DFT results

Within r2SCAN, Sc<sub>3</sub>In<sub>2</sub>Al<sub>3</sub>N<sub>8</sub> (scandium indium aluminum nitride) in #160 is found to have a formation energy of -1.22 eV/atom.
full-Heusler SnNi<sub>2</sub>Hf was studied in SevenNet-0 (machine-learned potential), where its formation energy equals -0.48 eV/atom.
Within PBEsol+D3(BJ), Al2O6PbSr in #225 is found to have a formation energy of -2.44 eV/atom.
Pb10TeSSe8 in P-1 was studied in r2SCAN, where its formation energy equals -0.66 eV/atom.
Within r2SCAN, Sn<sub>2</sub>Cd<sub>2</sub>Rb<sub>3</sub>CsTe<sub>8</sub> in #16 is found to have a formation energy of -0.81 eV/atom.
ordered Rb<sub>2</sub>Se<sub>0.5</sub>Te<sub>0.5</sub> in #166 was studied in PET-MAD-S 1.6 (machine-learned potential), where its formation energy equals -1.24 eV/atom.
Within BEEF-vdW, YSc<sub>5</sub>S<sub>6</sub> (yttrium scandium sulfide) in #12 (remark: doubtful: it includes the strain energy of another functional's geometry) is found to have a formation energy of -1.92 eV/atom.
MgZnGa4Se6Te2 in C2 was studied in HSE06, where its formation energy equals -0.74 eV/atom.